First-principles data

[DFT (r2SCAN)] WBeB4 in P6/mmm: volume per atom = 8.0 A^3/atom